First-principles data

L11 NiCu, (11-20) face, t_film = 6.2 Å / PBEsol / near-Fermi-level density of states (DOS, window half-width ≈ 0.2 eV): 1.184 states/eV per atom / degree of spin polarisation around E_F: -46.81 % / largest atomic spin magnetic moment: 0.466 μB
CoSi2, (111) film, ~9 Å thick, outermost Si replaced by V / optB88-vdW / near-Fermi-level density of states (DOS, window half-width ≈ 0.2 eV): 0.474 states/eV per atom